Computed values

| crystal | space group | system | method | remark | substitution energy E_sub [eV] |
|---|---|---|---|---|---|
| La₂Pd₃CuAl₄ | #115 | Li-on-Pd substitution (Li_{Pd}) (4-fold site), 1/12 substitution | r2SCAN meta-GGA | - | 1.7 |
| BNbO4 | F-43m | N substituting for O, 1 in 16 | SevenNet-0 (machine-learned potential) | - | 4.5 |
| Y₂CN₂O₂ | #194 | B-on-C substitution (B_{C}), 1/6 substitution | r2SCAN meta-GGA | - | 1.1 |
| ordered Mg₀.₂Hg₀.₈Te | #8 | Br-on-Te substitution (Br_{Te}) (site 5 of 5), 1/15 substitution | vdW-DF | doubtful: it includes the strain energy of another functional's geometry | -0.6 |